At the DFT-PBEsol level, CsCl-type AgLi shows a formation energy of -0.18 eV atom⁻¹.
At the MACE-MPA-0 (machine-learned potential) level, CuSr₂O₂Br [R-3m, rhombohedral] shows a formation energy of -2.21 eV atom⁻¹.